Simulation summary

MnZn$_2$As$_2$ in Pmmn, pair: Mn Zn / a learned potential / cost of the cheapest exchange of two atoms by a learned potential: -0.14 eV / height of the lowest other order in a small cell by a learned potential: -12 meV per atom